Simulation summary

crystal; symmetry; case; method; result
AlGaO3; No. 15; (001) in-plane biaxial strain of +0.8%; r2SCAN; "a-axis lattice constant 9.423 Å; unit-cell edge length b 8.546 Å; unit-cell parameter c 4.982 Å; ρ_calc 4.848 g/cm³; avg. NN distance r_NN 1.851 Å; shortest bond length from Ga to its first coordination sphere 1.820 Å"
Pb2Sn2SeS3; Cmmm; +0.5% uniaxial strain along [001]; r2SCAN; "a-axis lattice constant 8.383 Å; unit-cell edge length b 11.91 Å; unit-cell parameter c 4.223 Å; ρ_calc 6.515 g/cm³; avg. NN distance r_NN 2.955 Å; shortest bond length from Se to its first coordination sphere 3.010 Å"
MgCd3SeTe3; P3m1; -2.4% biaxial strain in the (0001) plane; HSE06; "a-axis lattice constant 4.440 Å; unit-cell parameter c 15.15 Å; ρ_calc 5.287 g/cm³; avg. NN distance r_NN 2.736 Å; shortest bond length from Mg to its first coordination sphere 2.753 Å; distance from Mg to its farthest first-shell neighbor 2.792 Å"
HfTa2Te6; No. 12; external pressure of 1 GPa; r2SCAN+D3(BJ); "a-axis lattice constant 14.80 Å; unit-cell edge length b 3.741 Å; unit-cell parameter c 9.388 Å; ρ_calc 8.865 g/cm³; avg. NN distance r_NN 2.787 Å; shortest bond length from Hf to its first coordination sphere 2.822 Å"
Hf4C2AsSe; No. 187; (0001) in-plane biaxial strain of -2.25%; r2SCAN; "a-axis lattice constant 3.350 Å; unit-cell parameter c 12.59 Å; ρ_calc 12.11 g/cm³; avg. NN distance r_NN 2.395 Å; shortest bond length from Se to its first coordination sphere 2.743 Å; distance from Se to its farthest first-shell neighbor 2.743 Å"
ordered SnS1.5Te0.5; No. 156; uniaxial [1-100] strain of +3%; rev-vdW-DF2; "a-axis lattice constant 3.841 Å; unit-cell parameter c 12.20 Å; ρ_calc 5.023 g/cm³; avg. NN distance r_NN 2.666 Å; shortest bond length from Te to its first coordination sphere 2.937 Å; distance from Te to its farthest first-shell neighbor 2.960 Å"
ScInAl2N4; No. 65; external pressure of 1.5 GPa; HSE06; "a-axis lattice constant 6.127 Å; unit-cell edge length b 8.672 Å; unit-cell parameter c 3.085 Å; ρ_calc 5.466 g/cm³; avg. NN distance r_NN 2.157 Å; shortest bond length from Al to its first coordination sphere 2.168 Å"
Mg4MnCd3S4Te4; Cm; -; r2SCAN; "a-axis lattice constant 14.03 Å; unit-cell edge length b 8.699 Å; unit-cell parameter c 10.21 Å; ρ_calc 4.125 g/cm³; avg. NN distance r_NN 2.556 Å; angle β between the conventional lattice vectors a and c 133.2 degrees"